We ran PBEsol ΔSCF on r2SCAN+rVV10 geometries on a Si atom (in H6NSi2; bonded to 3 H and N; one of 2 alike) of reacted trisilylamine (split into H6NSi2 (on Si) and SiH3 (on O)) on dried a-SiO2 slab with a free OH coverage of 1.4 nm⁻² and strained Si exposed at the surface (areal coverage of 0.69 per square nanometer) (remark: not checked against measurements; one small patch, and a learned potential made the glass; the surface is metastable, as it has a lower form; other products may be lower) and found that its core-level Si 2p3/2 binding-energy shift (relative to Si bonded to 3 H and N in gaseous SiH3(NSi2H6)) is -0.26 eV.